Simulation summary

crystal	space group	case	theory	remark	result
gas-phase silylation Co(Me-amd)2 + Si2H6 → Co(Me-amd)(SiH3) + SiH3N(C(CH3)(NCH3))(CH3)	-	Me-amd: N,N'-dimethylacetamidinate	ωB97X-D3(BJ)	-	TS entropy relative to separated reactants at 298 K and 1 bar, quartet path -187.4 J/(mol K); change in zero-point energy from the separated reactants to the quartet-path transition state 9.0 kJ mol⁻¹
scandium-doped ZrO2 in the polar Pca2_1 phase, Sc on 12.5% of cation sites with compensating V_O on 3.12% of O sites	-	(001) film, in-plane biaxial strain 0%, a single quasi-random Zr28Sc4O62 configuration	r2SCAN+rVV10	-	average Bader charge of Sc 2.12 e; average Bader charge of Zr 2.68 e; average Bader charge of O -1.35 e
EtOH adsorbed on bare tetragonal SrTiO3(001), TiO2-ended	-	coverage 0.83 per nm², intact	r2SCAN+rVV10	the real surface's reconstruction is left out	shortest adsorbate–surface O–Ti distance 2.15 Å; minimum H···O distance of the O–H···O hydrogen bonds donated by the adsorbate 1.90 Å; largest Δr(C–O) upon adsorption 0.021 Å; largest Δr(O–H) upon adsorption 0.021 Å
Zn4SeS3	P-43m	interstitial B, atomically ordered alloy	G₀W₀@r2SCAN + r2SCAN relaxation energies	a lower state may be missing; the host's gap may be too narrow; not converged with the cell's size; not checked against measurements	transition level ε(+/0) measured from the VBM 2.19 eV; acceptor ionization energy (0/−) 2.88 eV
Na monomer on Rh(100)	-	-	transition-state theory on RPBE with r2SCAN+rVV10's prefactor	the same calculation in r2SCAN+rVV10 missed its lab check on barriers	k_hop per path along the easiest direction (T = 25 °C) 2.4e+10 s⁻¹; k_hop per path along the easiest direction (T = 100 °C) 5.9e+10 s⁻¹
hexagonal gallium nitride	-	interstitial Fe, +3 charge state with 5 unpaired e⁻	PBEsol	-	Fe–N interatomic distance (3 closest N neighbours) 1.93 Å; Fe–N bond-stretching force constant (3 nearest N neighbours) 8.7 eV/Å²; Fe–Ga interatomic distance (3 closest Ga neighbours) 2.43 Å; Fe–Ga bond-stretching force constant (3 nearest Ga neighbours) 7.1 eV/Å²; Fe–Ga distance (4th to 6th nearest Ga atoms) 2.49 Å; Fe–Ga stretching force constant for the 4th to 6th nearest Ga atoms 6.0 eV/Å²
tantalum	Im-3m	interstitial Br (Br_i) diffusion	PBEsol on rescaled r2SCAN geometries	not checked against measurements	activation barrier for 3D migration neglecting zero-point vibrational energy 0.69 eV; activation energy for three-dimensional migration including r2SCAN zero-point energy 0.67 eV
rutile TiO2 with 1 Dy for Ti and 1 interstitial H in 16 formula units	-	lowest arrangement found, stress-free, space group P1	r2SCAN+rVV10	not checked against measurements; the rutile cell can't hold a distortion that may lower it	effective coordination number (ECN) of dysprosium 6; largest deviation of Dy from its ideal lattice site 0.13 Å; largest deviation of O from its ideal lattice site 0.34 Å; mean H–X distance (X = bonded atom) 0.980 Å; d_min of H bonds 0.980 Å; effective coordination number (ECN) of hydrogen 1
Cr(CO)3(PH3)⁻ formation from gaseous Cr(CO)4(PH3) by electron-induced dipolar dissociation with loss of CO⁺	-	-	B2GP-PLYP-D3(BJ)//ωB97X-D3(BJ)	not checked against measurements; spin-contaminated	thermochemical onset at 0 K 15.26 eV
amorphous ternary oxide containing gallium and zinc in a mole ratio of 5 to 1	-	Ga atom (bonded to 4 O; 3.44 Å from the defect) at interstitial H (charge -1; as a hydroxyl; nearest metals Ga at 2.4 Å, Ga at 2.6 Å, Zn at 2.7 Å, Ga at 3.0 Å and Ga at 3.2 Å)	r2SCAN	not checked against measurements; a learned potential made the glass; metals trap two of the electrons; includes a lasting rearrangement of the glass; without the cell's charged background, about 0.2 eV higher per unit of positive charge; with the core hole its sign may differ	Ga 1s binding energy shift in the initial-state approximation, relative to the Ga mean in the pristine film -0.09 eV; Ga 1s binding energy shift without final-state effects, relative to the same atom in the absence of the defect -0.14 eV
bare C54-TiSi2(001)	-	surface Ti atom (bonded to 7 Si, and to F of the adsorbate; level with the adsorbate-free surface's top heavy atom) beside reacted SF4 (split into S (on Si and Ti), 3 × F (on Ti) and F (on Si and Ti)), coverage 0.64 per nm²	PBEsol ΔSCF on r2SCAN+rVV10 geometries	its lab check passed, but had no case like this; the thin slab distorts; the surface is metastable, as it has a lower form; other products may be lower	titanium 2p3/2 core-electron binding energy shift (ΔCEBE) from the same level in the substrate 0.50 eV
hexagonal La2O3(0001), initially bare, with 3.3 O per nm² each replaced by 2 Cl	-	1.20 nm^2 surface supercell	r2SCAN+rVV10	a rebuilt layer, which a real surface needn't reach	broken backbonds per supercell 22
rutile titanium dioxide	-	substitutional Ni impurity at the Ti site, charge +1, spin 1/2, about C1 symmetry, nucleus: O with 1 Ni at 1.88 Å and 2 Ti at 1.90 to 2.10 Å, 2.6 Å from the atom with the most spin	HSE06	this charge is never the stable one; the ground state is unsure	p-orbital spin population in the atom's PAW sphere 0.026 electrons
gas-phase reaction ZrCpCl3 → ZrCpCl2 + Cl	-	-	a collision-limit estimate on PBE0-D3(BJ)	not checked against measurements	upper-bound log10 k(p→∞) at 200 °C, with k in s⁻¹ -33.4; upper-bound log10 k(p→∞) at 300 °C, with k in s⁻¹ -24.7; upper-bound log10 k(p→∞) at 400 °C, with k in s⁻¹ -18.5
MgZn3Se4	P-43m	Fe on Zn's site, an ordered alloy	r2SCAN with HSE06 band edges	such peaks were too low in GaN; this method missed its lab check on levels	luminescence band maximum for radiative capture of an electron by the defect with charge +1 1.45 eV
hydroxylated monoclinic HfO2 (001) facet with 7.6 μ-OH groups per nm²	-	surface O atom (bonded to H and 2 Hf, and to Zr of the adsorbate; level with the adsorbate-free surface's top heavy atom) beside the adsorbed product of the step O-H* + ZrCp(NMe2)3 → O-Zr(C5H5)(NMe2)2* + HNMe2, at a coverage of 0.95/nm²	r2SCAN ΔSCF on r2SCAN+rVV10 geometries	its lab check passed, but had no case like this; the product may have lower forms	O 1s core ionization energy (relative to the vacuum level of the surface with no adsorbate, calibrated using one experimental peak) 537.23 eV; oxygen 1s core-electron binding energy shift (ΔCEBE) from the same level in the substrate 1.93 eV; O 1s initial-state shift vs. the substrate line 1.08 eV; final-state term of ΔE_B(O 1s) relative to the substrate peak 0.85 eV